Task: estimate the rMS-RPBEl result for LiSr2AsO (space group P4/mmm).
Answer: calculated min. direct gap 0.239 eV

Task: estimate the WC result for Ag3In (space group I4/mmm).
Answer: electronic DOS in a window of about ±0.2 eV centered on the Fermi energy 0.296 states/eV per atom and avg. Fermi velocity v_F 12.61 10⁵ m/s

Q: What does PBEsol give for RbAlIn2Cl6 (space group R3)?
A: The hole conductivity effective mass (directional harmonic mean) is 2.630 m0, the elastic tensor component C11 is 25.09 GPa, the elastic tensor component C12 is 23.85 GPa, the elastic tensor component C13 is 13.44 GPa and the elastic tensor component C33 is 9.75 GPa.

Q: What does HSE06 give for Ti₃Pt (space group P6₃/mmc)?
A: The lowest optical phonon frequency at Γ (imaginary shown as negative) is -123.4 cm⁻¹.